Simulation summary

* Nb₃Ba₂O₉ (P3̄m1, trigonal): r2SCAN magnetization M 0.00 μB/atom
* Cd₂CeBa₂As₄ (R3̄m, rhombohedral), temperature: 300: Boltzmann equation in PET-OMat, on a structure that the potential relaxed and DFT didn't off-diagonal share of the lattice thermal conductivity at room temperature in an MLIP-based BTE calculation 5.30 %, Γ_4ph/Γ_total of heat-carrying modes (300 K, BTE, ML potential) 8.8 %, κ-weighted median phonon MFP (MLIP, BTE, 300 K) 27.2 nm, phonon thermal conductivity along a at room temperature from the BTE with MLIP force constants 2.97 W/(m K), bb component of the lattice thermal conductivity tensor at room temperature (BTE with MLIP force constants) 2.97 W/(m K), lattice thermal conductivity κ_L in the c direction at room temperature from the phonon BTE with a machine learning interatomic potential 1.92 W/(m K)